Calculated properties

Crystal & Case & Functional & Remark & Result \\
\hline
short-circuited metal/ferroelectric/metal stack of wurtzite Al$_{0.67}$Sc$_{0.33}$N (0001) on Mo(110), topped by W(110) & 8 cation planes thick, ordered alloy with zigzag chains of the rarer cation, bcc Mo and bcc W strained to fit the film, abrupt single-domain model, polarized toward the top interface, planes counted from the interface that the polarization points away from & r²SCAN+rVV10 & not checked against measurements & mean Bader charge per cation in cation plane 1 2.18 e; mean Bader charge per cation in cation plane 2 2.23 e; mean Bader charge per cation in cation plane 3 2.23 e; mean Bader charge per cation in cation plane 4 2.22 e; mean Bader charge per cation in cation plane 5 2.22 e; mean Bader charge per cation in cation plane 6 2.22 e \\
2H-aluminum nitride & $\mathrm{Zr_{Al}}$–$\mathrm{v_{Al}}$ pair, charge 0, spin 1, about Cs symmetry, nucleus: Al with 4 N at 1.87 to 1.89 Å, 1.89 Å from the atom with the most spin, mean of 2 alike & r²SCAN on HSE06 geometries & the isotropic part lacks core polarization & ²⁷Al isotropic hyperfine coupling constant -13.3 MHz; b(²⁷Al) = (A$_∥$ − A$_{iso}$)/2 0.55 MHz \\
the gas-phase protolysis SiHBr3 + H2 → SiH2Br2 + HBr & - & CCSD(T)//ωB97X-D3(BJ) & the same calculation in ωB97M-V missed its lab check on activation energies; its basis overbinds saddles with such heavy atoms, so the barrier is probably too low & Δ‡H at 298 K (singlet PES, referenced to separated reactants) 232.2 kJ/mol \\
TiSi$_2$O$_6$ in the amorphous state & one Xe atom, at one cell's bottleneck, in a ring of 2 Ti, 4 Si and 6 O atoms, centred 1.86 Å from the nearest atom of the undisturbed glass, closest contact Xe to O 2.79 Å, at the transition state & r²SCAN+rVV10 & a learned potential made the glass & net atomic charge on Xe (Bader) 0.06 e; displacement of the most displaced atom of the amorphous host 1.01 Å; ΔE$_{strain}$ of the amorphous host 1.23 eV \\
reaction Cu(hfac)(cod)* → Cu(CF3C(O)CC(CF3)O)(cod)* + H* on Al-terminated θ-CuAl2(001) precovered with 3.8 CH3 per nm² & 1.83 nm² cell, cod: 1,5-cyclooctadiene, hfac: hexafluoroacetylacetonate & RPBE//rev-vdW-DF2 & the surface itself rearranges; the search may have missed a lower arrangement of the layer & apparent activation barrier, referenced to the gas-phase reactant 2.03 eV \\
hexagonal gallium nitride & $\mathrm{Ge_{Ga}}$–$\mathrm{N_{i}}$ pair, charge +1, spin 1/2, about C1 symmetry, nucleus: Ga with 4 N at 1.93 to 1.95 Å, 4.54 Å from the atom with the most spin & DD-PBE0 on HSE06 geometries & the isotropic part lacks core polarization & A$_{iso}$(⁶⁹Ga) 16.0 MHz; axial hyperfine coupling constant b of ⁶⁹Ga (with A∥ = a + 2b) 2.40 MHz \\
single-layer α-In$_2$Se$_3$-structured AlInTe$_3$ with atomic planes Te/Al/Te/In/Te from the bottom up & reversed form, fourfold metal above, in the cell of the polar form with fourfold metal below & r²SCAN+rVV10 & not checked against measurements & VBM with respect to the top-side vacuum level (at 0.36 of the way from Γ to M) -4.894 eV; E$_C$ − E$_{vac}$ (vacuum above, CBM at k = Γ + 0.95(M − Γ)) -3.589 eV \\
Ge at the coincidence interface of Mo(110) with TiN(001) & one solute atom per 0.84 nm², matched at 12:10 surface cells, rotated by 26.2°, TiN strained by -1.9% and -4.1% & r2SCAN & not checked against measurements; an idealized interface, with no sites tried inside the TiN; the fracture surfaces are metastable & E$_{seg}$^FS, solute from a bulk substitutional site in Mo to the TiN fracture surface (negative = binding) 0.72 eV \\